Simulation summary

[ωB97M-V/SMD//B3LYP-D4 with no outer waters] aqueous-phase redox equilibrium [GeCl3(OH)2]⁻ + 2 e⁻ + 2 H⁺ ⇌ [GeCl3]⁻ + 2 H2O (remark: this method missed its lab check; the method's mean absolute error on like measurements is 0.49 V): standard reduction potential E° versus the standard hydrogen electrode = 0.13 V
[r2SCAN-D4/SMD//B3LYP-D4 with no outer waters] aqueous-phase redox equilibrium [As(C2O4)(OH)4]⁻ + 2 e⁻ + 2 H⁺ ⇌ [As(C2O4)(OH)2]⁻ + 2 H2O, ligand, in any protonation state: oxalate (remark: the same calculation in ωB97M-V/SMD missed its lab check; the method's mean absolute error on like measurements is 0.26 V): standard reduction potential E° versus the standard hydrogen electrode = 0.39 V